Calculated properties

Al7 B1 N8 in Cm, monoclinic, substitutional bismuth on the boron site, chemically ordered alloy / DD-RSH-CAM (remark: this charge state isn't settled) / d_min(Bi–N), q = -2 2.29 Å / displacement of Bi from the lattice site in charge state -2 0.31 Å / d_min(Bi–N), q = -4 2.25 Å / displacement of Bi from the lattice site in charge state -4 0.07 Å